Within r²SCAN on r²SCAN+rVV10 geometries, a surface O atom (bonded to H and 2 Hf, and to Mg of the adsorbate; 0.2 Å above the adsorbate-free surface's top heavy atom) beside the adsorbed product of the step O-H* + MgCp2 → O-Mg(C5H5)* + CpH on monoclinic HfO2(001) hydroxylated to 7.6 bridged OH groups/nm² (surface coverage 0.95 nm⁻²) (remark: the product may have lower forms) is found to have an O Bader charge (ground state) of -1.42 e and a QTAIM charge of O in the presence of the core hole, including the hole's charge of -0.88 e. Within r²SCAN on r²SCAN+rVV10 geometries, a surface O atom (bonded to Si, and to V of the adsorbate; 0.4 Å below the adsorbate-free surface's top heavy atom) beside the adsorbed product of the step O-VO(OiPr)2* + H → O-VO(OiPr)(OCMe2)* + H2 (earlier: VO(OiPr)3 binds at O-H and loses OiPr as iPrOH) on α-cristobalite SiO2(101) with 4.9 Q³ silanols/nm² (surface coverage 0.61 nm⁻²) (remark: the product may have lower forms) is found to have an O Bader charge (ground state) of -1.47 e and a QTAIM charge of O in the presence of the core hole, including the hole's charge of -0.85 e. A surface O atom (bonded to H and Zr; accepting an H bond from O; 0.8 Å above the adsorbate-free surface's top heavy atom) beside intact adsorbed BuOH on hydroxylated monoclinic ZrO2(-111), with 4.5 bridging OH per nm² (coverage 0.75 per nm²) was studied in r²SCAN on r²SCAN+rVV10 geometries (remark: a bond of the surface opens), where its O Bader charge (ground state) equals -1.29 e and its QTAIM charge of O in the presence of the core hole, including the hole's charge equals -0.87 e.